{"formula": "Ru(0001)-p(2×2)-O (θ = 1/4, hcp sites)", "case": "surface Ru atom (bonded to 9 Ru, and to O of the adsorbate; 1.2 Å below the adsorbate-free surface's top heavy atom) beside intact adsorbed acetic acid, adsorbed at an areal density of 0.99/nm²", "xc": "RPBE ΔSCF on r2SCAN+rVV10 geometries", "Ru 3d5/2 binding energy (referenced to the Fermi level, calibrated to one measured line) [eV]": 279.76, "XPS chemical shift of Ru 3d5/2 from the substrate component [eV]": -0.23}
{"formula": "amorphous SiO2 surface bearing 4.1 OH groups per nm²", "case": "reaction O-H* + Ru(dmpd)2 → O-Ru(dmpd)* + Hdmpd (Ru(dmpd)2 = bis(2,4-dimethylpentadienyl)ruthenium) at a full inhibitor layer of acetic acid (bound by AcOH + OH* → C2H3O2* + H2O; 3.4 per nm²), less one molecule per cell,, 1.45 nm² supercell, gas pressure 10 Pa", "xc": "transition-state theory on HSE06-D3(BJ)//r2SCAN+rVV10", "remark": "not checked against measurements; a lower path may exist; a spectator ligand has slipped on or left its metal; an unconfirmed saddle; one patch of a glass that a learned potential made; the separated products may be too high; the slab has a lower form; with estimated vibrations", "log10 of the net rate per site in s⁻¹ at 150 °C, ignoring competing reactions": -19.0, "log10 of the net rate per site in s⁻¹ at 250 °C, ignoring competing reactions": -15.6, "log10 of the net rate per site in s⁻¹ at 350 °C, ignoring competing reactions": -13.4}